AuInSn (No. 129) was studied in r2SCAN, where its product of resistivity and electron mean free path along the c direction equals 13.81 10⁻¹⁶ Ω m².